Computed values

We ran GGA-PBE on monoclinic strontium gallium oxide SrGa2O4 (Cc) and found that its hole eff. mass (directional harmonic avg.) is 1.375 m0.